DFT results

Within r2SCAN, tetragonal Zr30Ag5In12Ga (space group I422) is found to have a largest atomic moment of 0.52 μB, a magnetisation of 0.22 T, a size of the spin polarisation at Fermi level of 23 % and a lead of parallel spins over the best other order of 9 meV per magnetic atom.

Within r2SCAN+U, triclinic Cs16Li16Co7O29(BO3) (space group P1) (remark: the magnetic order is undecided) is found to have a largest atomic moment of 2.95 μB, a magnetisation of 0.06 T and a lead of parallel spins over the best other order of -5.3 meV per magnetic atom.